optB88-vdW//rev-vdW-DF2 predicts that HI* dissociation into H* and I* on CO-covered Ru(0001) (CO coverage 9.8 nm⁻²) (cell cross-section 1.02 nm^2) (remark: the same calculation in rev-vdW-DF2 missed its lab check on clean surfaces' barriers; any barrier to entering the layer is left out; the saddle is mainly another motion than the bond's breaking) has an energy of the transition state relative to the gas-phase reactant of -0.53 eV.